compound & system & method & remark & result \\
\hline
amorphous phase of In-Ga-Zn-O with 3:2:1 cation stoichiometry & O atom (bonded to 4 In; 3.81 Å from the defect) at an O vacancy holding one H (charge +1; as H on metal; the missing O was bonded to 2 In and 2 Ga; nearest metals Ga at 2.1 Å, In at 2.2 Å, In at 2.2 Å, Ga at 2.4 Å and In at 3.5 Å) & LAK on r2SCAN geometries & such values missed their lab check; a learned potential made the glass; the sign means little, as η is near 1 & ¹⁷O NMR quadrupolar coupling parameter C_Q -1.82 MHz \\
splitting of SiIOH* into OH* and SiI* on the tetragonal WSi$_2$(112) surface with silicon as the outermost layer & - & RPBE//rev-vdW-DF2 & - & E$_a$ from the adsorbed reactant 0.43 eV \\